r²SCAN predicts that the (111) face of Co3Ga (Fm-3m, no. 225) (outermost layer a half layer of Co, subsurface Co and Co and, on the other side, outermost layer a half layer of Co, subsurface Ga) has a mean E_surf of 2.22 J/m2 and a directionally averaged mean tensile surface stress f of 1.8 N/m.